First-principles data

With r2SCAN+U, we obtain for Cr2VO5 (C2/c, No. 15) a density of 4.97 g/cm³ and an energy above competing phases of 29 meV/atom. With the RPA on the spins' coupling (on r2SCAN+U's orbitals), we obtain for Ni2Fe10O15(SeO3)2 (P321, No. 150) a lead of parallel spins by the RPA of -217 meV per magnetic atom. With r2SCAN+U, we obtain for RbFe5Ti5F36 (P2/m, No. 10) a shear modulus of 10 GPa and a Young's modulus of 24 GPa. Calculations on Ti2Pt3Ag (P4/mmm, No. 123) with r2SCAN meta-GGA yield a density of 14.02 g/cm³, an energy above competing phases of 59 meV/atom, a cohesive energy of 5.67 eV/atom and a states at Fermi level of 0.47 per eV per atom.